Calculated properties

1. CuBeGaSe3 (space group Cc), neutral Cu vacancy, Cu-rich: r²SCAN formation energy E$_{f}$ 0.36 eV
2. HgCd$_{2}$S$_{3}$ (space group Cc, #9): HSE06 calculated band gap E$_{g}$ 1.48 eV
3. FeGe$_{3}$S$_{8}$F$_{48}$ (space group C2/m, #12): r2SCAN+rVV10 bulk modulus B$_{0}$ 18 GPa
4. PbZr$_{2}$O$_{2}$ (space group I4/mmm, #139): r2SCAN+rVV10 net magnetic moment μ 0.00 μ_B/atom
5. CsSmW2O8 (space group C2/c): r²SCAN (remark: 4f moments left out) net magnetic moment μ 0.00 μ_B/atom
6. Ba$_{4}$Bi$_{2}$O (space group I4mm, #107), (100)-oriented surface: DD-RSH-CAM, as a correction to r2SCAN (remark: a learned potential puts a cut that couldn't be used 0.16 J/m² lower) E$_{vac}$ − E$_{CBM}$ (DD-RSH-CAM) 1.77 eV, ionisation energy of the most stable surface (DD-RSH-CAM) 2.92 eV
7. ZnSnP$_{14}$ (space group Pnma, #62): HSE06 E$_{f}$ -0.09 eV atom⁻¹
8. KCuZnTe2 (space group I-4m2): HSE06 calculated band gap E$_{g}$ 1.87 eV